Computed values

We ran rev-vdW-DF2 on Mo(CH2CHCH2)Cp(CO)2 adsorbed on Mo(110) precovered with 1.7 (Cp) per nm² (1.75 nm² cell) (remark: an adsorbed state may be short-lived) and found that its minimum Mo-Mo bond length between adsorbate and surface is 2.65 Å, its d(C_ads–Mo_surf), shortest is 2.10 Å, its d(H_ads–Mo_surf), shortest is 2.07 Å, its d(O_ads–Mo_surf), shortest is 2.08 Å, its C–H bond distance in the adsorbate is 1.16 Å and its maximum Mo–C bond distance in the adsorbate is 2.60 Å.